Simulation summary

| compound | symmetry | case | functional | dNN(C), bulk, q = -1 [Å] | Löwdin charge of C in the bulk, charge state -1 [e] |
|---|---|---|---|---|---|
| Al1 Sb1 | F-43m | substitutional C on the Sb site at the Al-core 30° Shockley partial, Burgers vector 1/6⟨112⟩, line along ⟨110⟩, glide plane (111), core structure: glide set, with its core atoms paired along the line, one defect per 17.5 Å of line | r2SCAN | 2.04 | -1.01 |